Simulation summary

| Compound | Space group | System | Functional | Remark | Result |
|---|---|---|---|---|---|
| monoclinic hafnium dioxide | P21/c, monoclinic | W(i) center, spin state with total moment 0 μB for defect charge 0 and 1 μB for defect charge -1 | HSE06 | the spin is unsure; a lower electronic state was found; such energies were too low in their lab check | vertical optical transition energy for electron ionization at q = -1 1.69 eV |
| the reaction Al(CH3)2Cl* → Al(CH3)2* + Cl* on Al/Cu-terminated θ-CuAl2(101) | - | - | rev-vdW-DF2 | this method missed its lab check; the top lies below the separated reactants or products | forward barrier E_a,fwd, referenced to the adsorbed reactant 0.06 eV; E_TS − E(gas-phase reactant) -1.19 eV |
| Al3Hf | I4/mmm | free-standing 1.49 nm diameter [100] nanowire, D022 structure, 40 atoms per repeat, as Al30Hf10 | r2SCAN | not checked against measurements; partly reconstructed from the ideal cut; magnetic here, unlike the bulk, perhaps spuriously | energy ΔE above the bulk crystalline phase (T = 0 K) 0.592 eV/atom; excess energy normalized by the nominal surface area at 0 K 2.07 J/m^2 |
| amorphous In-Ga-Zn-O (In:Ga:Zn = 2:3:1) | - | In atom (with a share of the trapped electrons; neighbours O at 2.12, 2.12, 2.13 and 2.16 Å; nearest metal Ga at 3.07 Å; 2.04 Å from the defect) at an O vacancy (charge 0; the missing O was bonded to 2 In and 2 Ga; nearest metals Ga at 1.6 Å, In at 2.0 Å, In at 2.2 Å, Ga at 2.2 Å and Zn at 3.5 Å) | HSE06 on r2SCAN geometries | such values missed their lab check, which had only other elements; a learned potential made the glass | indium-115 quadrupolar coupling C_Q -170 MHz; quadrupolar asymmetry parameter η_Q 0.61 |
| wurtzite ZnO with 8.33% Be on the cation sublattice | - | (0001) layer, -2% biaxial strain, one quasi-random Zn44Be4O48 structure, lowest polarization-inversion path found with no constraint on the path, 48 formula units | r2SCAN | not checked against measurements | transition-state energy for polarization switching, relative to the initial polar state 64.2 meV per formula unit |
| phosphorus on the silicon site near the SiO2/Si3N4 interface | - | at a depth of 0.9 Å in amorphous SiO2 from interface 2, with 1 N and 3 O nearest neighbors | TASK | one site in one model; the same calculation in HSE06 missed its lab check | +1/-1 CTL referenced to the VBM of amorphous Si3N4 2.00 eV |
| wurtzite gallium(III) nitride | P63mc, hexagonal | (Fe(Ga) + Ca(Ga)) complex, charge -1, spin 5/2, about Cs symmetry, nucleus: Fe with 4 N at 1.89 to 2.00 Å, part of the defect and with the most spin | PBEsol on HSE06 geometries | - | spin-up minus spin-down electron count in the atom's Voronoi cell 3.775 electrons |
| zinc-blende GaP | F-43m | Pd on Ga's site, net spin 2 μB at charge -1 and 1 μB at charge -2 | HISS | the spin is unsure; such values missed their lab check | PL band width W(0 K) for electron capture by the -1 state 0.14 eV; emission linewidth at 0 K for hole capture by the -2 charge state 0.15 eV |